InGaSeTe (Cm); PBEsol; formation energy per atom: -0.3 eV atom⁻¹